First-principles data

Within ωB97X-D3(BJ), gaseous MoS2⁺ (doublet, cation of: molybdenum disulfide) is found to have a Mo(center)–S(ligand) distance of 2.040 angstrom and a θ_S-Mo-S of 105 °.
Within ωB97X-D3(BJ), gaseous MoSF3 (name: trifluorosulfidomolybdenum) is found to have a distance between Mo and S of 2.073 angstrom, a Mo(center)–F(ligand) distance of 1.839 angstrom, a minimum bond angle θ(F–Mo–F) of 104 °, a largest F–Mo–F bond angle of 118 °, a smallest ∠(F–Mo–S) of 106 ° and a largest ∠F–Mo–S of 119 °.